Si: the Si(001) surface with 1 As, 2 P and 2 H added, structure aac366 / PBEsol / E<sub>rel</sub> (start = 0): 0.79 eV
HfO2: monoclinic HfO2 with 1 O and 1 H added, in charge state +1, structure 25fab2 / PBEsol / E<sub>rel</sub> (start = 0): 0.40 eV